Calculations on Li3AgGe2O6 (P21) with DFT (PBEsol) yield an atomic volume of 11.9 Å³ per atom.
With hybrid DFT (HSE06), we obtain for ZrGe2CuN (P4/mmm) (remark: without LO-TO splitting) a maximum zone-center phonon frequency (no LO-TO splitting) of 589 1/cm.
With r2SCANh, we obtain for BaSiTe3 (P-1) a calculated band-gap energy of 1.89 eV.
Calculations on In4AlSb5 (R3m) with hybrid DFT (HSE06) yield an E_form of -0.23 eV per atom.
Calculations on Ti4C2PS (P-6m2) with hybrid DFT (HSE06) (remark: doubtful: it includes the strain energy of another functional's geometry) yield an E_form of -1.29 eV per atom.
Calculations on V4InC2As (P-6m2) with hybrid DFT (HSE06) yield an E_form of -0.58 eV per atom.
Calculations on CsScTe2 (P63/mmc) with DFT (r2SCAN) yield a density of 4.969 g cm⁻³, a nearest-neighbor distance averaged over all atoms of 3.176 Å, an a-axis length of 4.351 Å, a cell parameter along the c axis of 17.66 Å and a mean bond length between the Cs site and its 6 nearest neighbours of 3.775 Å.
Calculations on Pd2Au2Sn (I4/mmm) (on the lattice of Pd2Au2Al) with DFT (PBEsol) yield a resistivity ρ at 300 K of 6.1 uOhm cm.